Computed values

formula & symmetry & system & theory & result \\
\hline
Pt$_{7}$Ni & Fm-3m, no. 225 & - & mBEEF & near-Fermi-level density of states (DOS, window half-width ≈ 0.2 eV) 1.497 states/eV per atom; spin polarization ratio near the Fermi energy -27.95 %; maximum atom-resolved spin moment 1.159 Bohr magnetons \\
TiRu$_{6}$Si$_{5}$ & Cmmm, no. 65 & uniaxially strained by +1% along [010], zero transverse strain & DFT (PBEsol) & computed band gap 0.0 eV \\